Simulation summary

At the HSE06 level, a vacant O site near the interface of orthorhombic-phase HfO2(100) on amorphous SiO2 (in orthorhombic HfO2, 0.3 Å from interface 1, at a mixed 2Hf/1Si coordinated site) (remark: one site in one model; a metastable level; includes a wider rearrangement of the stack; this method missed its lab check; includes rebonding) shows an ε_vert(+1 → 0) − E_VBM(orthorhombic HfO2) of 5.64 eV, a reorganisation energy released in charge state 0 after vertical charge transition from +1 of 2.78 eV, an ε_vert(0 → +1) − E_VBM(orthorhombic HfO2) of 0.64 eV, a reorganisation energy released in charge state +1 after vertical charge transition from 0 of 2.22 eV and a mass-weighted structural difference between the equilibrium geometries in charge states +1 and 0 of 14.5 amu^½ Å.
At the r²SCAN level, a freestanding 1.48 nm (110) film of OsAl (Pm-3m) (thickness of 7 atomic planes) (remark: not checked against measurements) shows an energy per atom relative to the bulk crystal at 0 K of 0.300 eV/atom and an excess energy per unit nominal surface area at 0 K of 2.65 J m-2.
At the r2SCAN+rVV10 level, a shorted capacitor of tetragonal (P4mm) PbTiO3 (001) between Ru-ended RuAl(001) electrodes (16 cation planes thick, ending in TiO2 below and PbO above, CsCl-type RuAl strained to fit the film, abrupt single-domain model, polarized away from the top interface, at the interface that the polarization points toward) (remark: not checked against measurements; the electrode is strained by up to 8.0%) shows a d(outermost film cations–first electrode plane) of 1.87 Å, an intralayer buckling of the electrode's 1st layer of 0.00 Å, a net charge of the nearer electrode half by Bader partitioning, normalised to interface area of -0.06 e/nm², an average Bader charge of the film's outermost O atoms of -1.21 e and a maximum O–cation rumpling at the film's termination (positive for O outward) of -0.26 Å.
At the r2SCAN ΔSCF on r2SCAN+rVV10 geometries level, a C atom (in a molecule with no bond to the surface; bonded to 2 H, N and C; one of 8 alike) of intact adsorbed Hf(NEt2)4 on β-Si3N4(0001) with 6.0 NH2 and 6.0 NH per nm² (coverage 0.67 per nm²) (remark: its lab check passed, but had no case like this) shows a C 1s core-level binding energy (CLBE, from the surface's pre-adsorption vacuum level, aligned to one measured peak) of 289.70 eV.